First-principles data

crystal  space group  method  volume V after geometry optimisation with a machine-learned force field [A^3/atom]  MLIP formation energy (MLIP-relaxed structures) [eV atom⁻¹]  MLIP energy above competing phases (MLIP-relaxed structures) [meV atom⁻¹]
FeSi$_{3}$  C2/c, monoclinic  the learned potential PET-OMATPES, at its own relaxed structure and not DFT's  14.46  0.021  216
Y$_{3}$AlN$_{4}$  Cmc2$_{1}$, orthorhombic  the learned potential PET-MAD, at its own relaxed structure and not DFT's  14.22  -1.694  195
ScWP$_{2}$  Pmmn, orthorhombic  the learned potential PET-MAD, at its own relaxed structure and not DFT's  16.63  -0.906  150
Ba$_{2}$NiGe$_{2}$P$_{5}$  C2/m, monoclinic  the learned potential PET-OMATPES, at its own relaxed structure and not DFT's  22.40  -0.552  193
Nb$_{4}$Se$_{3}$O$_{16}$  P1, triclinic  the learned potential PET-MAD, at its own relaxed structure and not DFT's  14.93  -1.987  53
Al$_{2}$W$_{2}$O$_{9}$  R$\bar{3}$c, rhombohedral  the learned potential PET-MAD, at its own relaxed structure and not DFT's  10.01  -2.646  46
Sr$_{2}$Pt  Cmcm, orthorhombic  the learned potential PET-MAD, at its own relaxed structure and not DFT's  35.14  -0.609  111
BaZnSb$_{2}$O$_{5}$  Pna2$_{1}$, orthorhombic  the learned potential PET-MAD, at its own relaxed structure and not DFT's  18.07  -1.764  142
Ba3Zn2P4  C2/m  the learned potential PET-MAD, at its own relaxed structure and not DFT's  26.66  -0.969  81
V$_{3}$Sb$_{4}$  C2/m, monoclinic  the learned potential PET-OMATPES, at its own relaxed structure and not DFT's  21.11  -0.054  129
BaYBO$_{4}$  C2/m, monoclinic  the learned potential PET-MAD, at its own relaxed structure and not DFT's  14.26  -3.232  127
LaMgNiN$_{2}$  C2/m, monoclinic  the learned potential PET-OMATPES, at its own relaxed structure and not DFT's  15.56  -0.824  110